DFT results

RbLiSe (P4/nmm), (100) surface, 20.5 Å film by LDA => VBM depth below vacuum 4.2 eV
Ti6O (Cmmm) by r2SCAN => DOS near E_F (about ±0.2 eV) 0.705 states/eV per atom
Cr3Pd2, slab cut parallel to the (110) plane, approximately 8 Å thick, with Ta on the outermost Cr sites by vdW-DF-C09 => DOS near E_F (about ±0.2 eV) 1.121 states/eV per atom, spin polarization around the Fermi energy -4.33 %, largest single-site spin moment (m_max) 0.464 μB
CaMgGa2Al, slab cut parallel to the (100) plane, approximately 11 Å thick, with Ge on the outermost Al sites by PBEsol => DOS near E_F (about ±0.2 eV) 0.431 states/eV per atom
Ga3Al4As6Sb (Imm2) by GW (G0W0@r2SCAN) => computed largest energy gap near the Fermi level 1.599 eV, computed occupied-unoccupied gap 1.599 eV
Y3As2Bi (P-3m1), (10-10) surface plane, 3.6 Å thick by WC (remark: doubtful: it includes the strain energy of another functional's geometry) => surface energy per unit area 1.5 J/m²
Nb3CN2 (R32), point defect Hf_Nb (site 1 of 2), sublattice concentration 1/24 by MVS => DOS near E_F (about ±0.4 eV) 0.351 states/eV per atom
Sc3RuPt2 (P-3m1), (10-10) surface, 3.9 Å film by r2SCAN+SOC => electron work function 3.7 eV